DFT-r2SCAN gives the (110) surface of antiperovskite La3AlN (Pm-3m) a γ_surf of 1.0 J/m^2. r2SCAN+rVV10 predicts that C4P2F12 (P21/c) has a shear modulus of elasticity of 6 GPa and a Young's modulus (Y) of 15 GPa.